We ran r2SCAN+U+rVV10 on cesium thallium manganese chloride (Cs₂TlMn₂Cl₇) (I4/mmm) and found that its magnetic moment per atom is 0.00 μ_B/atom.
When the Y-Pt-Ga compound Y₂Pt₆Ga (C2/m) is calculated with r²SCAN, the real permittivity ε′ at 633 nm is -1.0 and the ε_2 at 633 nm is 26.
We ran r²SCAN on Sr2InRh3O8 (R3m) and found that its crystal density is 6.07 g/cm³.
We ran r²SCAN on sodium chromium selenide (NaCrSe₂) (R-3m) and found that its width of the fully spin-polarized energy window below the VBM is 0.10 eV and its width of the fully spin-polarized energy window above the CBM is 0.77 eV.
When the Hf-Co-Ni compound Hf₂Co₃Ni₄ (Fmmm) is calculated with r²SCAN, the magnetic moment per atom is 0.00 μ_B/atom.
When the Ti-Fe-Au compound Ti₂FeAu (P4/mmm) is calculated with r²SCAN, the (ρλ)_max (worst transport axis) is 26.4 ×10⁻¹⁶ Ω m².
We ran r²SCAN on ZnAl3 (Cmmm) and found that its reflectance trough wavelength is 700 nm and its R at the reflectance dip is 80 %.
When Nb5Ru6Au (Immm) is calculated with r²SCAN, the interband ε_2 at 0.5 eV is 69, the interband ε_2 at 0.75 eV is 43, the interband ε_2 at 1 eV is 39, the interband ε_2 at 1.25 eV is 37, the interband ε_2 at 1.5 eV is 37 and the interband ε_2 at 2 eV is 39.